Simulation summary

| formula | space group | functional | hydrogenic donor binding energy [meV] | effective donor Bohr radius aD [angstrom] | static dielectric constant for point-charge screening |
|---|---|---|---|---|---|
| monoclinic Ge3As2P | C2/m | r²SCAN | 52.8 | 12.4 | 10.9 |
| chalcopyrite SnMgSb2 | - | r²SCAN+rVV10 | 5.7 | 92.6 | 13.6 |
| ZnAl2GeN4 | I-42m | r²SCAN | 53.7 | 15.1 | 8.8 |
| gamma-Sr2GeSe4 | - | r²SCAN+rVV10 | 64.5 | 10.5 | 11.0 |
| Ca2Ge | Pnma | r²SCAN | 8.9 | 31.9 | 24.5 |
| stannite SnZnAg2S4 | - | r²SCAN | 22.5 | 32.8 | 9.7 |
| orthorhombic ordered Sn0.875Ge0.125O2 | Immm | r²SCAN | 25.2 | 23.9 | 11.9 |
| rhombohedral ordered MgTe0.5Se0.5 | R3m | r²SCAN+rVV10 | 65.9 | 15.5 | 7.1 |
| monoclinic GaMgAgSe3 | Cm | r²SCAN+rVV10 | 27.2 | 29.7 | 8.9 |
| tetragonal ordered Hg0.5Zn0.5Se | I-42d | r²SCAN | 2.4 | 180.7 | 16.6 |
| Na3AlAs2 | Ibam | r²SCAN | 14.4 | 35.9 | 14.1 |
| tetragonal AlZn2AgSe4 | I-42m | r²SCAN+rVV10 | 25.0 | 31.8 | 9.0 |